First-principles data

Q: What does HSE06 give for Rb2NaAuO [P4/mmm]?
A: The calculated smallest direct gap is 1.762 eV.

Task: estimate the optB86b-vdW result for Al6BP7 [R3m].
Answer: calculated smallest direct gap 1.093 eV

Task: estimate the HSE12s result for SrIn<sub>2</sub>Se<sub>4</sub> [I422] (on the lattice of CaIn2Se4).
Answer: calculated smallest direct gap 2.831 eV

Q: What does HSE06 give for MgCd<sub>4</sub>Hg<sub>3</sub>S<sub>8</sub> [P3m1]?
A: The calculated smallest direct gap is 1.326 eV.

Q: What does vdW-DF3-opt2 give for B4NPAs2 [Pm]?
A: The calculated smallest direct gap is 0.260 eV.

Task: estimate the HSE06 result for In3Al4P4As3 [R3m] (at 1 GPa).
Answer: calculated smallest direct gap 1.782 eV

Q: What does HSE06 give for LiKMoSe<sub>4</sub> [I-4]?
A: The calculated smallest direct gap is 2.103 eV.

In experiments on unstrained Al2Se3 (α, monoclinic, Cc), the band gap is 3.1 eV.
Task: estimate the HSE06 result for Al<sub>2</sub>Se<sub>3</sub> [Cc] (-2% biaxial strain in the (001) plane).
Answer: calculated smallest direct gap 2.948 eV, energy relative to the unstrained cell 4.226 meV/atom and mean in-plane stress, positive in tension -1.422 GPa

Q: What does LDA give for InAl<sub>3</sub>Se<sub>4</sub> [P6<sub>3</sub>mc] (at 3 GPa)?
A: The calculated smallest direct gap is 1.564 eV.

Task: estimate the HSE06 result for ScAl<sub>3</sub>N<sub>4</sub> [Amm2] (-2.4% uniaxial strain along [010]).
Answer: calculated smallest direct gap 4.395 eV

In the lab, BeTe (zinc blende, F-43m) shows a smallest direct gap of 4.1 eV (300 K, optical reflection).
Q: What does PBEsol give for wurtzite BeTe?
A: The calculated smallest direct gap is 2.743 eV.

Task: estimate the B3PW91 result for Rb<sub>2</sub>GeF<sub>4</sub>Br<sub>2</sub> [I4/mmm].
Answer: calculated smallest direct gap 5.757 eV

Task: estimate the HISS result for Hg<sub>6</sub>S<sub>2</sub>Te<sub>3</sub>Se [P1].
Answer: calculated smallest direct gap 0.307 eV

Task: estimate the MS2 result for NaGeP [R3m].
Answer: calculated smallest direct gap 2.016 eV

Q: What does r2SCAN+rVV10+SOC give for AgRhGeS<sub>4</sub> [Imma] (on the lattice of AgRhSnS4)?
A: The calculated smallest direct gap is 0.851 eV.

Q: What does HSE06 give for NaAgCdGeSe<sub>4</sub> [I-4] (+1% uniaxial strain along [100], other dimensions held)?
A: The calculated smallest direct gap is 1.810 eV, the energy relative to the unstrained cell is 0.481 meV/atom and the uniaxial stress, positive in tension is 0.553 GPa.